Within ωB97M-V//ωB97X-D3(BJ), gaseous Al(iPr) (name: isopropylaluminium) is found to have a ground-state multiplicity of 1.
Within ωB97M-V//PBE0-D3(BJ), gaseous AlH is found to have a spin multiplicity of the ground state of 1.
Within ωB97M-V//ωB97X-D3(BJ), gaseous TiCl2(OH)⁺ (cation of: dichloro(hydroxo)titanium) is found to have a ground-state multiplicity of 1.
gaseous Ta(NtBu)(OH)⁻ (anion of: (tert-butylimido)(hydroxo)tantalum) was studied in ωB97M-V//ωB97X-D3(BJ), where its ground-state multiplicity equals 2.
Within ωB97M-V//ωB97X-D3(BJ), gaseous RhCp(PF3)⁻ (anion of: (cyclopentadienyl)(trifluorophosphine)rhodium) is found to have a ground-state multiplicity of 2.
Within ωB97M-V//ωB97X-D3(BJ), gaseous P(tBu)⁻ (anion of: (tert-butyl)phosphorus) is found to have a ground-state multiplicity of 2.
Within ωB97M-V//ωB97X-D3(BJ), gaseous Fe(C4H6)(CO)2⁻ (anion of: (butadiene)dicarbonyliron) is found to have a ground-state multiplicity of 2.
gaseous IrF(CO)⁻ (anion of: carbonylfluoroiridium) was studied in ωB97M-V//ωB97X-D3(BJ), where its ground-state multiplicity equals 2.